Computed values

With r2SCAN+U+rVV10, we obtain for the (10-10) face of Rb4MnCl6 in R-3c a surface energy of 0.34 J/m2.
Calculations on FeSi3 in P4/nmm with r2SCAN yield a volume of 13.7 Å³/atom.
With r2SCAN, we obtain for LaYIn2 in Fm-3m a density of 6.61 g/cm³, an energy above competing phases of 28 meV/atom, a cohesive energy of 3.83 eV/atom and a states at Fermi level of 0.47 per eV per atom.
Calculations on the (001) face of Ni5SbSe2 in I4/mmm (treated as non-magnetic) with r2SCAN yield a work function of 4.84 eV.